amorphous InGaZnO4, O atom (bonded to 1 In, 1 Ga and 1 Zn; 3.53 Å from the defect) at an O vacancy holding two H (charge 0; as two H on metals; the missing O was bonded to 2 Ga and 1 Zn; nearest metals Ga at 1.9 Å, Zn at 2.1 Å, Ga at 2.5 Å, Ga at 3.1 Å and Zn at 3.4 Å) | r2SCAN (remark: such values missed their lab check; a learned potential made the glass) | oxygen-17 quadrupolar coupling C_Q 5.21 MHz | EFG tensor asymmetry 0.74